## niobium titanium ruthenium carbide (NbTiRuC) (P$\bar{6}$m2, No. 187)
PET-OMAD-S (machine-learned potential) results
formation energy per atom: -0.51 eV/atom

## Al$_{3}$AsGa$_{5}$N$_{7}$ (P3m1, No. 156)
DFT-HSE06 results
remark: doubtful: it includes the strain energy of another functional's geometry
formation energy per atom: -0.69 eV/atom

## CrAl2 (P6/mmm)
DFT (LDA) results
formation energy per atom: 0.06 eV/atom

## Al$_{4}$In$_{2}$N$_{3}$Sb$_{3}$ (P3m1, No. 156)
DFT-HSE06 results
remark: doubtful: it includes the strain energy of another functional's geometry
formation energy per atom: 0.00 eV/atom

## AgCsLi$_{2}$S$_{4}$Sn$_{2}$ (Cm, No. 8)
DFT-PBEsol results
formation energy per atom: -0.70 eV/atom

## Ge$_{3}$S$_{3}$SeSn$_{3}$Te$_{2}$ (Cm, No. 8)
DFT (LDA) results
remark: doubtful: it includes the strain energy of another functional's geometry
formation energy per atom: -0.31 eV/atom

## rhombohedral barium bismuthate (R$\bar{3}$, No. 148)
SevenNet-l3i5 (machine-learned potential) results
formation energy per atom: -1.82 eV/atom

## Rb2TaSCl5 (I4mm)
DFT-HSE06 results
formation energy per atom: -1.73 eV/atom

## manganese chromium tin oxide (MnCr$_{2}$SnO$_{6}$) (R3, No. 146)
DFT-HSE06 results
formation energy per atom: -2.04 eV/atom

## NOSrY (P4/mmm, No. 123)
TM results
formation energy per atom: -2.18 eV/atom

## Ac$_{4}$N$_{2}$O$_{3}$ (C2/m, No. 12)
TM results
formation energy per atom: -2.32 eV/atom

## Br$_{2}$Se$_{2}$Ti (C2/m, No. 12)
BEEF-vdW results
formation energy per atom: -0.98 eV/atom